(010)-oriented Ti2CrN3 surface in Immm, d_slab = 8.4 Å by DFT-PBE → work function 3.37 eV
ordered Si1.5Ge1.5N4 in R-3m by PET-MAD-S 1.6 (machine-learned potential) → bulk modulus 280 GPa
Pb3Sn3S5Se in Cm, Li(Sn) center (next to 4 S and 2 Se), x_Li = 16.7% by DFT-r2SCAN → lattice constant a 13.78 Å, lattice constant b 4.201 Å, lattice constant c 11.86 Å, mean distance from the doped site to its 6 nearest neighbours 2.893 Å, change in volume per atom -5.475 %
NaLiTaNbO6 in R3 by SevenNet-0 (machine-learned potential) → bulk modulus 97 GPa
V3Ta2NbC6 in P-6 by DFT-PBE (remark: doubtful: it includes the strain energy of another functional's geometry) → energy of mixing from VTaC2 and VNbC2 in the P-6 structure 5.201 meV/atom
LiAgTa2O6 in R32 by DFT (LDA) (remark: doubtful: the cell and its end members may not have kept one structure) → energy of mixing from AgTaO3 and LiTaO3 in the R-3c structure 18.50 meV/atom
(001)-oriented PtPdTe4 surface in P21/c, d_slab = 10.0 Å by PET-OMAD-S (machine-learned potential) → surface energy 0.34 J/m²
Na2AgCuI4 in P-42m by PBE+D3 → volume 36.6 Å³ per atom
Cs2BrCl in Fm-3m by DFT-PBEsol → energy of formation -1.96 eV per atom
ZrGe2Si3N8 in Pm, neutral v(N) center (site 8 of 8), 42-atom supercell by DFT (LDA) (remark: doubtful: the moment doesn't fit the electron count, so bands are partly filled on this k-mesh) → net spin moment of the cell 0.667 μB, largest spin moment on one atom 0.171 μB
(010)-oriented HfNiGeSi surface in P21/m, d_slab = 3.7 Å by DFT-PBE → density of states within about 0.2 eV of the Fermi level 0.758 states/eV per atom
Ge3CSi12 in Pm by PET-OMAD-S (machine-learned potential) → energy of formation 0.10 eV per atom
Cu2AlInSe4 in I-4 by PET-OMAD-S (machine-learned potential) → volume 22.7 Å³ per atom
W2Mo2S5Se3 in P3m1 by PBE+D3(BJ) → lattice constant a 3.196 Å, lattice constant c 24.73 Å
ordered Hf0.75Zr0.25O2 in Pmm2, Y(Hf) center (site 2 of 2), on 1 of 6 sublattice sites by DFT-r2SCAN → largest spin moment on one atom 0.082 μB
(11-20)-oriented AlB2-type CrB2 surface, d_slab = 7.4 Å by DFT-PBE (remark: doubtful: it includes the strain energy of another functional's geometry) → surface energy 2.44 J/m²
ThRu2Ge2 in I4/mmm by DFT-r2SCAN → lattice constant a 4.286 Å, lattice constant c 9.924 Å
(010)-oriented SnGe4Se2Te3 surface in Cm, d_slab = 4.1 Å by DFT-PBE → ionization potential 4.57 eV
ordered Sb2Se1.5S1.5, isolated sheet by HSEsol → calculated band gap 1.54 eV
GdSb, (001)-cut slab, with a thickness of about 9 Å by DFT (LDA) → lattice constant a 4.327 Å, mean distance to the nearest neighbour 3.021 Å, height between the outermost atoms 6.259 Å
GeO2, (001)-cut slab, roughly 9 Å in thickness, outermost O sites occupied by Se by DFT-r2SCAN → calculated band gap 1.56 eV
(10-10)-oriented MoN surface in P63/mmc, d_slab = 9.8 Å by DFT-PBEsol → mean distance to the nearest neighbour 2.110 Å, distance between the film's outermost nuclei 8.728 Å, shortest distance between two atoms 2.077 Å
Pb2ZrTiO6 in I4mm by DFT-PBEsol → lattice constant a 5.664 Å, lattice constant c 8.292 Å, density 8.107 g/cm³, mean distance to the nearest neighbour 2.049 Å, mean distance from Pb to its 8 nearest neighbours 2.705 Å
Hf2ZrSe6 in P-31m, isolated sheet, N = 3 layers by r2SCAN+D3(BJ)-ATM → ionization potential 5.90 eV